Computed values

| Formula | Space group | Case | Method | Result |
|---|---|---|---|---|
| Sr-Pd-Sn compound Sr₄Pd₃Sn | Pmm2, No. 25 | - | DFT-r2SCAN | plasma frequency ω_p 2.75 eV; root-mean-square Fermi velocity 4.11 ×10⁵ m/s; resistivity–mean free path product (ρλ) 29.4 ×10⁻¹⁶ Ω m²; minimum unscreened plasma frequency 1.54 eV; maximum Drude plasma frequency 3.18 eV; resistivity scaling figure of merit ρλ for the best axis 22.0 ×10⁻¹⁶ Ω m² |
| sodium cerium gold selenide (Na₂CeAu₂Se₄) | C2/m, No. 12 | - | DFT-r2SCAN | V/N 24.3 Å³ per atom |
| barium iron fluoride (BaFe₂F₈) | C2, No. 5 | - | r2SCAN+U | Ba 5p electron count per atom (filled states) 6.0; occupied Ba 5p band center relative to the valence band maximum -8.77 eV; Fe 3d electron count per atom (filled states) 5.5; occupied Fe 3d band center relative to the valence band maximum -4.96 eV; F 2p electron count per atom (filled states) 5.7; occupied F 2p band center relative to the valence band maximum -2.02 eV |
| strontium silver ruthenium oxide (Sr₂Ag₃RuO₆) | C2/m, No. 12 | 99Ru nuclear gamma resonance (NGR) spectrum | DFT-r2SCAN | isomeric shift of ruthenium referred to Ru metal 0.01 mm/s; quadrupole coupling eQV_zz at the Ru site 0.28 mm/s; V_zz(Ru) 3.68 ×10²¹ V/m²; EFG asymmetry parameter η at the Ru site 0.00 |
| Y-Co-Zn compound YCo₄Zn₈ | I4/mmm, No. 139 | - | DFT-r2SCAN | V_zz(Y) 8.40 ×10²¹ V/m²; EFG asymmetry parameter η at the Y site 0.00; V_zz(Co) 2.14 ×10²¹ V/m²; EFG asymmetry parameter η at the Co site 0.87; size of the Co NMR quadrupolar coupling C_Q 21.8 MHz; highest-frequency Co NQR line 4.28 MHz |
| Mg-Ir-Sn compound Mg₂Ir₃Sn | R3̄m, No. 166 | - | DFT-r2SCAN | Ir 5d electron count per atom (filled states) 8.2; occupied Ir 5d band center relative to the Fermi level -2.74 eV; Sn 5s electron count per atom (filled states) 1.4; occupied Sn 5s band center relative to the Fermi level -8.72 eV; Sn 5p electron count per atom (filled states) 3.0; occupied Sn 5p band center relative to the Fermi level -4.53 eV |
| KCoSbF6 | P3 | - | r2SCAN+U | ab-plane effective electron mass 42 m_0; effective mass of electrons along the crystallographic c axis 7.3 m_0 |
| Zr-Fe-Ru compound Zr₂FeRu | P4/mmm, No. 123 | - | DFT-r2SCAN | distance between the nearest zirconium and iron atoms 2.80 Å; distance between the nearest zirconium and ruthenium atoms 2.80 Å |
| Ru-Pt compound RuPt₂ | Immm, No. 71 | - | DFT-r2SCAN | DOS at the Fermi level 1.24 per eV per atom |
| YGa4 | P21/m | - | DFT-r2SCAN | reflectance at a wavelength of 450 nm 62 %; reflectance at a wavelength of 550 nm 59 %; reflectance at a wavelength of 633 nm 59 %; reflectance at a wavelength of 650 nm 59 % |
| SnCa₇Ge₂N₂ | Cmmm, No. 65 | - | DFT-r2SCAN | wavelength of the reflectance dip 580 nm; reflectance R(λ_dip) 35 % |
| In₂CuSe₃S | P1, No. 1 | - | r2SCAN+rVV10 | V_zz(Cu) -2.24 ×10²¹ V/m²; EFG asymmetry parameter η at the Cu site 0.69; size of the Cu NMR quadrupolar coupling C_Q 11.9 MHz; highest-frequency Cu NQR line 6.42 MHz; V_zz(S) -8.32 ×10²¹ V/m²; EFG asymmetry parameter η at the S site 0.39 |
| C₆H₆ClCuNO₃ | P1̄, No. 2 | - | DFT-HSE06 | theoretical minimum vertical gap between the valence and conduction bands 3.27 eV |
| titanium cobalt rhodium germanide (TiCoRhGe) | F4̄3m, No. 216 | - | DFT-r2SCAN | V/N 13.4 Å³ per atom |
| Ti-Cr-Mn compound TiCrMn₂ | Fm3̄m, No. 225 | - | DFT-r2SCAN | imaginary part of the interband dielectric function at 3 eV 10; imaginary part of the interband dielectric function at 5 eV 9.5 |
| nickel rhodium oxide (NiRhO₂) | Pmmm, No. 47 | - | r2SCAN+U | plasma frequency ω_p 4.12 eV; root-mean-square Fermi velocity 3.92 ×10⁵ m/s; resistivity–mean free path product (ρλ) 14.3 ×10⁻¹⁶ Ω m²; minimum unscreened plasma frequency 1.87 eV; maximum Drude plasma frequency 6.41 eV; resistivity scaling figure of merit ρλ for the best axis 7.84 ×10⁻¹⁶ Ω m² |
| thallium actinium manganese selenide (TlAcMnSe₃) | P2₁/m, No. 11 | - | r2SCAN+rVV10 | V/N 32.1 Å³ per atom |
| HgNpP₂O₈ | C2/m, No. 12 | - | r2SCAN+U | net magnetization 0.19 T |
| yttrium rhodium aluminum germanide (Y₂RhAl₄Ge₂) | I4/mmm, No. 139 | - | DFT-r2SCAN | average Bader charge of Y 1.54 e; average Bader charge of Rh -4.79 e; average Bader charge of Al 1.52 e; average Bader charge of Ge -2.18 e |
| Ba-Mg-Pd-Ga compound BaMg₂Pd₂Ga₂ | R3̄m, No. 166 | - | DFT-r2SCAN | formation energy from the elements -0.55 eV atom⁻¹ |
| Y-Pd-Ga compound Y₃Pd₇Ga₄ | C2/m, No. 12 | - | DFT-r2SCAN | elastic constant C46 4.1 GPa |
| Mg2MnSbO6 | P1 | - | r2SCAN+U | average QTAIM atomic volume of Mg 4.7 Å3; average QTAIM atomic volume of Mn 8.1 Å3; average QTAIM atomic volume of Sb 9.1 Å3; average QTAIM atomic volume of O 13.3 Å3 |
| Sr2CuGa3Al4 | P-4m2 | - | DFT-r2SCAN | Al 3p electron count per atom (filled states) 2.3; occupied Al 3p band center relative to the Fermi level -3.17 eV |
| Zr-Cu compound Zr₄Cu₃ | I4/mmm, No. 139 | - | DFT-r2SCAN | bulk modulus K 117 GPa |
| Y-Pd-In compound Y₅Pd₂In | I4/mcm, No. 140 | - | DFT-r2SCAN | number of interstitial electrons per formula unit 0.10 |
| rubidium manganese vanadium iodide (RbMnVI₆) | C2, No. 5 | - | r2SCAN+U+rVV10 | hole effective mass along b 1.6 m_0; m_h* (2° from a*) 3.1 m_0; m_h* (2° from c) 30 m_0 |
| Y-Rh-Bi compound YRhBi₂ | I4/mmm, No. 139 | - | r2SCAN+rVV10 | local magnetic moment on Rh 0.44 μ_B |
| Gd-Pd-Sn compound GdPdSn | Pnma, No. 62 | - | DFT-r2SCAN | size of the Pd NMR quadrupolar coupling C_Q 73.7 MHz; highest-frequency Pd NQR line 21.5 MHz; V_zz(Sn) 11.0 ×10²¹ V/m²; EFG asymmetry parameter η at the Sn site 0.02 |
| C₈H₄Cl₂S₈ | C2/m, No. 12 | - | r2SCAN+rVV10 | average Bader charge of C -0.33 e; average Bader charge of H 0.13 e; average Bader charge of S 0.43 e; average Bader charge of Cl -0.66 e |
| NbPdBi | I4/mmm | - | DFT-r2SCAN | optical absorption per unit volume of a small spherical particle in water between 400 and 700 nm 15 μm²/μm³; optical absorption per unit volume of a small spherical particle in water between 700 and 1350 nm 5.6 μm²/μm³ |
| lithium strontium tungsten fluoride (LiSrWF₈) | I4̄, No. 82 | - | r2SCAN+U | N_V (300 K) 1.4e+21 cm⁻³; ΔE to next VB (same spin) 2.37 eV; absolute VBM↑–VBM↓ separation 2.46 eV |
| yttrium scandium phosphide (YSc₂P₃) | P3̄m1, No. 164 | - | DFT-r2SCAN | V_zz(Y) 0.01 ×10²¹ V/m²; V_zz(Sc) 0.03 ×10²¹ V/m² |